Task: estimate the r2SCAN+rVV10 result for a non-defective Si-O bond near the SiO2-on-Si0.75Ge0.25(001) interface (Si0.75Ge0.25 strained to Si) (0.8 Å into the amorphous SiO2 from interface 1, total charge 0, reaction: among the atoms of Si-O + HCl, a step that breaks Cl-H and forms Si-Cl and O-H) (remark: one path at one site in one model; a more direct path may be much lower; not checked against measurements).
Answer: activation barrier in the forward direction 1.30 eV and reverse reaction barrier 0.08 eV

Task: estimate the HISS result for an As dangling-bond defect (two As–Ga back bonds, one As–Al) in the interfacial region of Al2O3 on As-terminated GaAs(001) (1.0 Å into the GaAs from interface 2, the lower As-terminated (001) face of GaAs against Al2O3, total charge 0, reaction: As-H → bare As + H on a nearby anion) (remark: one path at one site in one model; not checked against measurements).
Answer: activation barrier in the forward direction 2.05 eV, reverse reaction barrier 0.67 eV and reaction energy 1.38 eV

Q: What does HISS give for a missing oxygen atom near the interface of o-HfO2(100) on a-SiO2 (1.8 Å into the orthorhombic HfO2 from interface 1, total charge 0, reaction: the O vacancy + H2 → 2 H on its cations) (remark: one path at one site in one model; an end point may not be fully relaxed; more than one step, with one saddle converged; not checked against measurements)?
A: The activation barrier in the forward direction is 0.55 eV.

Task: estimate the r2SCAN meta-GGA result for V_O near the interfaces of a HfO2/SiO2 bilayer on Si(110) (0.9 Å into the amorphous HfO2 from interface 2, the first interface of SiO2 with HfO2, total charge +1, reaction: H in the O vacancy → the vacancy + H on a nearby anion) (remark: one path at one site in one model; not checked against measurements).
Answer: activation barrier in the forward direction 3.17 eV